DFT results

With PET-MAD-S 1.6 (machine-learned potential), we obtain for the point defect In_Ag (6-fold site) in Ca3Ag8 (Im-3m, No. 229) (1-in-32 replacement) a substitution energy E_sub of -0.3 eV.

With DFT-r2SCAN, we obtain for the point defect Pd_Pt in L1₂-ordered Pt3Ag (1-in-24 replacement) a substitution energy E_sub of -0.1 eV.

Calculations on the point defect F_S in 2H-NbS2 (1-in-16 replacement) with rVV10 yield a substitution energy E_sub of -2.2 eV.

With PET-OMat-S+D3(BJ) (machine-learned potential), we obtain for the point defect As_Te (next to 4 Cd) in Cd3HgTe4 (Amm2, No. 38) (1-in-16 replacement) a substitution energy E_sub of 1.1 eV.